Computed values

Task: estimate the DSH result for ZnSe (space group R3m).
Answer: calculated smallest direct gap 2.893 eV
In the lab, ZnSe (F-43m) shows a band gap of 2.7 eV (p-type).

Q: What does B3LYP give for tetragonal MgIn₂Se₄ (space group P4̄2m, tetragonal)?
A: The calculated smallest direct gap is 2.164 eV.

Q: What does B3PW91 give for monoclinic Hf₄ZrS₁₀ (space group C2/m, monoclinic) (+3% shear, axes [010] and [001])?
A: The calculated smallest direct gap is 2.176 eV.

Q: What does HSE12 give for orthorhombic Mg₅OSe₄ (space group Immm, orthorhombic)?
A: The calculated smallest direct gap is 2.628 eV and the hole effective mass mh* harmonically averaged over directions is 0.463 m0.

Q: What does HSE06 hybrid DFT give for zinc-blende BeS (space group F4̄3m, cubic) ((111) in-plane biaxial strain of -0.75%)?
A: The calculated smallest direct gap is 6.726 eV, the hole effective mass mh* harmonically averaged over directions is 0.447 m0, the elastic strain energy is 1.244 meV per atom and the average in-plane stress (tensile positive) is -1.856 GPa.

Q: What does optB88-vdW give for rhombohedral Ga₄BP₅ (space group R3m, rhombohedral)?
A: The calculated smallest direct gap is 0.742 eV.

Task: estimate the M08-SO result for cubic Cs₂SiH₆ (space group Fm3̄m, cubic) (-1% axial strain in the [001] direction).
Answer: calculated smallest direct gap 5.502 eV

Task: estimate the SG4 result for Y4N2STe2 (space group C2/m).
Answer: calculated smallest direct gap 0.883 eV